| formula | symmetry | theory | density-of-states mass of conduction electrons [m₀] | effective DOS Nc (T = 300 K) [cm^-3] | energy distance from the lowest conduction band to the next [eV] | hole mass [m₀] | effective hole mass for density of states calculations [m₀] | effective density of states in the valence band at 300 K [cm^-3] |
|---|---|---|---|---|---|---|---|---|
| orthorhombic O6 S1 Zr1 | Pnma, orthorhombic | DFT-r2SCAN | 5.1 | 2.9e+20 | 0.00 | 3.1 | 12 | 1e+21 |